Simulation summary

1. Ge-doped polar orthorhombic (Pca2_1) ZrO₂ with Ge on 6.25% of cation sites, the dopants filling adjacent cation planes normal to the polar phase's c axis in turn, relaxed lattice, Zr₃₀Ge₂O₆₄ simulation cell: r2SCAN meta-GGA (remark: not checked against measurements) mean high-frequency relative permittivity 4.96
2. tetragonal (P42/nmc) HfO2 with Sr on 3.12% of the cation sites and compensating vacancies on 1.56% of the O sites, clamped to the polar phase's (111) plane at -3% biaxial strain, in its own lowest orientation, one quasi-random Hf31SrO63 cell: GGA-PBEsol (remark: not checked against measurements; the tetragonal cell is distorted, and is tetragonal only on average) mean high-frequency relative permittivity 4.99
3. Sc- and V-codoped o-ZrO₂ (Pca2₁), Sc at 6.25% and V at 6.25% of the cation sublattice, zero stress, one Zr₂₈Sc₂V₂O₆₄ special quasirandom structure (SQS): r²SCAN+rVV10 (remark: not checked against measurements) mean high-frequency relative permittivity 5.21
4. HfO₂ in the tetragonal P42/nmc phase with 6.25% aluminum and 6.25% niobium substitution on the cation sublattice, film constrained in plane to the (001) net of the polar phase, biaxially strained by -2%, own lowest-energy orientation, alloy modeled by one Hf₂₈Al₂Nb₂O₆₄ SQS: r²SCAN+rVV10 (remark: not checked against measurements; the tetragonal cell is distorted, and is tetragonal only on average) mean high-frequency relative permittivity 4.70
5. polar orthorhombic (Pca21) ZrO2 with La on 12.5% of the cation sites and compensating vacancies on 3.12% of the O sites, stress-free, one quasi-random Zr28La4O62 cell: DFT-LDA (remark: not checked against measurements; the polar phase is strongly distorted) mean high-frequency relative permittivity 5.38
6. Hf₀.₅Zr₀.₅O₂ (polar orthorhombic, No. 29) doped with Ga on 6.25% of cation sites and F on 3.12% of anion sites, zero stress, one Hf₁₅Zr₁₅Ga₂O₆₂F₂ special quasirandom structure (SQS): DFT-LDA (remark: not checked against measurements) mean high-frequency relative permittivity 5.21
7. Hf₀.₅Zr₀.₅O₂ in the tetragonal P42/nmc phase with 6.25% cerium substitution on the cation sublattice, zero stress, one Hf₁₅Zr₁₅Ce₂O₆₄ special quasirandom structure (SQS): DFT-LDA (remark: not checked against measurements) mean high-frequency relative permittivity 5.59
8. P42/nmc-phase Hf₀.₇₅Zr₀.₂₅O₂ whose cation sites are 6.25% La and whose O sites are 1.56% vacant, the vacancies compensating the dopant, zero stress, one Hf₂₃Zr₇La₂O₆₃ special quasirandom structure (SQS): r2SCAN meta-GGA (remark: not checked against measurements; the tetragonal cell is distorted, and is tetragonal only on average; the cell is held, and may deform if free) mean high-frequency relative permittivity 4.77
9. ZrO₂ in the tetragonal P42/nmc phase with 6.25% titanium substitution on the cation sublattice, film constrained in plane to the (001) net of the polar phase, biaxially strained by -3%, own lowest-energy orientation, alloy modeled by one Zr₃₀Ti₂O₆₄ SQS: r2SCAN meta-GGA (remark: not checked against measurements) mean high-frequency relative permittivity 5.10
10. La-Nb co-doped m-HfO₂ (P21/c), 6.25 cat% La and 6.25 cat% Nb, zero stress, one Hf₂₈La₂Nb₂O₆₄ special quasirandom structure (SQS): r²SCAN+rVV10 (remark: not checked against measurements) mean high-frequency relative permittivity 4.71
11. monoclinic (P21/c) HfO2 with Y on 6.25% of the cation sites and F on 3.12% of the anion sites, stress-free, one quasi-random Hf30Y2O62F2 cell: r²SCAN+rVV10 (remark: not checked against measurements) mean high-frequency relative permittivity 4.48
12. polar orthorhombic (Pca21) HfO₂ with Sr on 3.12% of the cation sites and compensating vacancies on 1.56% of the O sites, zero stress, one Hf₃₁SrO₆₃ special quasirandom structure (SQS): DFT-LDA (remark: not checked against measurements) mean high-frequency relative permittivity 5.10
13. monoclinic (P21/c) HfO2 with W on 6.25% of the cation sites and compensating vacancies on 3.12% of the cation sites, stress-free, one quasi-random Hf29W2O64 cell: GGA-PBEsol (remark: not checked against measurements) mean high-frequency relative permittivity 5.09
14. monoclinic P21/c HfO₂ with 12.5% of the cation sites substituted by V and 3.12% left vacant for charge compensation, zero stress, one Hf₂₇V₄O₆₄ special quasirandom structure (SQS): r2SCAN meta-GGA (remark: not checked against measurements) mean high-frequency relative permittivity 4.82
15. tetragonal (P42/nmc) Hf0.5Zr0.5O2 with Y on 6.25% of the cation sites and compensating vacancies on 1.56% of the O sites, clamped to the polar phase's (111) plane at -3% biaxial strain, in its own lowest orientation, one quasi-random Hf15Zr15Y2O63 cell: r²SCAN+rVV10 (remark: not checked against measurements; the tetragonal cell is distorted, and is tetragonal only on average) mean high-frequency relative permittivity 4.68
16. polar o-HfO₂ with 9.38% of the cations replaced by Si, zero stress, one Hf₂₉Si₃O₆₄ special quasirandom structure (SQS): GGA-PBEsol (remark: not checked against measurements; the cell is held, and may deform if free) mean high-frequency relative permittivity 4.99
17. t-ZrO₂ (P42/nmc), +3% biaxial strain relative to the polar phase's (011) plane, lowest-energy orientation for this phase: r²SCAN+rVV10 (remark: not checked against measurements; the tetragonal cell is distorted, and is tetragonal only on average) mean high-frequency relative permittivity 4.99
18. polar orthorhombic (Pca21) ZrO₂ with Mn on 3.12% of the cation sites and compensating vacancies on 1.56% of the O sites, zero stress, one Zr₃₁MnO₆₃ special quasirandom structure (SQS): DFT-LDA (remark: not checked against measurements) mean high-frequency relative permittivity 5.53
19. tetragonal (P42/nmc) ZrO2 with Lu on 6.25% of the cation sites and Nb on 6.25% of the cation sites, stress-free, one quasi-random Zr28Lu2Nb2O64 cell: HSE06 hybrid DFT (remark: not checked against measurements) mean high-frequency relative permittivity 4.73
20. orthorhombic Pca2_1 HfO₂ with Y and Si on 12.5% and 6.25% of the cation sites and compensating V_O on 3.12% of the O sites, zero stress, one Hf₂₆Y₄Si₂O₆₂ special quasirandom structure (SQS): DFT-LDA (remark: not checked against measurements) mean high-frequency relative permittivity 4.87
21. tetragonal (P42/nmc) HfO2 with In on 6.25% of the cation sites and compensating vacancies on 1.56% of the O sites, clamped to the polar phase's (111) plane at 0% biaxial strain, in its own lowest orientation, one quasi-random Hf30In2O63 cell: GGA-PBEsol (remark: not checked against measurements; the tetragonal cell is distorted, and is tetragonal only on average) mean high-frequency relative permittivity 5.11
22. P42/nmc-phase ZrO₂ whose cation sites are 6.25% Gd and whose O sites are 1.56% vacant, the vacancies compensating the dopant, film constrained in plane to the (001) net of the polar phase, biaxially strained by -3%, own lowest-energy orientation, alloy modeled by one Zr₃₀Gd₂O₆₃ SQS: DFT-LDA (remark: not checked against measurements) mean high-frequency relative permittivity 5.53
23. HfO₂ in the tetragonal P42/nmc phase with 6.25% lanthanum and 6.25% tantalum substitution on the cation sublattice, zero stress, one Hf₂₈La₂Ta₂O₆₄ special quasirandom structure (SQS): HSE06 hybrid DFT (remark: not checked against measurements; the tetragonal cell is distorted, and is tetragonal only on average) mean high-frequency relative permittivity 4.45
24. monoclinic (P21/c) ZrO₂ with Ga on 3.12% and Sc on 3.12% of cation sites and compensating vacancies on 1.56% of O sites, zero stress, one Zr₃₀GaScO₆₃ special quasirandom structure (SQS): r2SCAN meta-GGA (remark: not checked against measurements) mean high-frequency relative permittivity 4.81
25. monoclinic (P21/c) HfO2 with Yb on 18.8% of the cation sites and compensating vacancies on 4.69% of the O sites, stress-free, one quasi-random Hf26Yb6O61 cell: HSE06 hybrid DFT (remark: not checked against measurements) mean high-frequency relative permittivity 4.09
26. Lu- and Ta-codoped o-ZrO₂ (Pca2₁), Lu at 3.12% and Ta at 3.12% of the cation sublattice, zero stress, one Zr₃₀LuTaO₆₄ special quasirandom structure (SQS): GGA-PBEsol (remark: not checked against measurements) mean high-frequency relative permittivity 5.52
27. HfO₂ in the tetragonal P42/nmc phase with 3.12% calcium and 6.25% niobium substitution on the cation sublattice, zero stress, one Hf₂₉Nb₂CaO₆₄ special quasirandom structure (SQS): DFT-LDA (remark: not checked against measurements; the tetragonal cell is distorted, and is tetragonal only on average) mean high-frequency relative permittivity 5.29
28. tetragonal (P42/nmc) Hf0.75Zr0.25O2 with uncompensated vacancies on 4.69% of the O sites, stress-free, one quasi-random Hf24Zr8O61 cell: r²SCAN+rVV10 (remark: not checked against measurements) mean high-frequency relative permittivity 5.48
29. Ca-Mo co-doped m-ZrO₂ (P21/c), 3.12 cat% Ca and 3.12 cat% Mo, zero stress, one Zr₃₀CaMoO₆₄ special quasirandom structure (SQS): r2SCAN meta-GGA (remark: not checked against measurements) mean high-frequency relative permittivity 4.93
30. monoclinic (P21/c) Hf₀.₅Zr₀.₅O₂ with Ga on 6.25% and Sc on 6.25% of cation sites and compensating vacancies on 3.12% of O sites, zero stress, one Hf₁₄Zr₁₄Ga₂Sc₂O₆₂ special quasirandom structure (SQS): HSE06 hybrid DFT (remark: not checked against measurements) mean high-frequency relative permittivity 4.30
31. polar orthorhombic (Pca21) ZrO2 with Al on 12.5% of the cation sites and compensating vacancies on 3.12% of the O sites, with the dopants filling adjacent cation planes in turn, normal to the polar phase's a axis, stress-free, Zr28Al4O62 cell: r²SCAN+rVV10 (remark: not checked against measurements; the polar phase is strongly distorted) mean high-frequency relative permittivity 4.81
32. Hf₀.₅Zr₀.₅O₂ in the tetragonal P42/nmc phase with 6.25% yttrium and 6.25% tantalum substitution on the cation sublattice, film constrained in plane to the (001) net of the polar phase, biaxially strained by 0%, own lowest-energy orientation, alloy modeled by one Hf₁₄Zr₁₄Y₂Ta₂O₆₄ SQS: DFT-LDA (remark: not checked against measurements) mean high-frequency relative permittivity 5.36